First-principles data

PBE0-D3(BJ)/SMD//B3LYP-D4 with no outer waters gives the aqueous conversion of [HfF3(OH)2(H2O)]⁻ (octahedral, singlet) to [HfF3(OH)2(H2O)2]⁻ (pentagonal bipyramidal, singlet) (balanced by liquid water) (remark: not checked against measurements) a Gibbs energy change under standard-state conditions at 25 °C of 36.1 kJ/mol. r2SCAN+rVV10 predicts that HfCl4 adsorbed on amorphous SiO2 slab bearing 4.1 surface Si-CH3 groups per nm² (1.45 nm² cell) (remark: not checked against measurements; one patch of a glass that a learned potential made; the slab may have a lower form) has an energy change on adsorption of the intact molecule (negative if bound) of -0.93 eV. HSE06-D3(BJ)//r2SCAN+rVV10 gives the reaction H(g) + H* → H2(g) (abstraction by a radical) at a surface P atom on H-capped In0.5Ga0.5P(001)-2×2 (one H on each dimer, 1.28 nm² cell) (remark: not checked against measurements; one random arrangement of the alloy) a reaction energy ΔE, separated reactants → separated products of -1.15 eV. ωB97X-D3(BJ) predicts that the gas-phase protolysis NiCp2 + CH3OH → Ni(CH3O)Cp + CpH has a length of the newly formed Ni–O bond in the first product of 1.74 Å, a Mayer bond order of the first product's new nickel–oxygen bond of 0.97, a Ni Hirshfeld charge (first product) of 0.31 e, a length of the newly formed H–C bond in the second product of 1.11 Å and a Mayer bond order of the new H-C bond in the second product of 0.92.